Computed values

Within ωB97M-V//ωB97X-D3(BJ), the gas-phase dissociation Zr(NMe2)2⁺ → Zr(NMe2)⁺ (rearranged) + NMe2 (remark: not checked against measurements) is found to have a fragmentation energy at 0 K of 4.01 eV.
Within ωB97M-V//ωB97X-D3(BJ), NH2⁺ formation by elimination of neutral SiF(NH2) from gas-phase SiF(NH2)2⁺ (remark: not checked against measurements) is found to have a fragmentation energy at 0 K of 7.24 eV.
Within ωB97M-V//ωB97X-D3(BJ), the gas-phase dissociation HfCp(OH)3⁻ → HfCp(OH)2 + OH⁻ (remark: not checked against measurements; the ion is at best metastable) is found to have a fragmentation energy at 0 K of 2.86 eV.
the gas-phase unimolecular decomposition of the PF2Br cation to PFBr + F⁺ was studied in ωB97M-V//ωB97X-D3(BJ) (remark: not checked against measurements), where its fragmentation energy at 0 K equals 12.30 eV.